DFT results

InGaZnO$_{4}$ in the amorphous phase, In atom (neighbours O at 2.02, 2.07, 2.08 and 2.18 Å; nearest metal Ga at 2.98 Å; 1.85 Å from the defect) at an O vacancy holding one H (charge 0; as H on metal; the missing O was bonded to 2 In, 1 Ga and 1 Zn; nearest metals In at 1.9 Å, In at 2.1 Å, Zn at 2.2 Å, Ga at 3.3 Å and Ga at 3.4 Å)
functional: LAK on r2SCAN geometries
remark: a learned potential made the glass; it may ionize in a larger cell; this form is never the stable one in HSE06
local s spin magnetization inside the PAW sphere: 0.011 electrons
p-electron spin moment of the atom within its PAW sphere: 0.016 electrons
d contribution to the atomic spin moment inside the PAW sphere: 0.012 electrons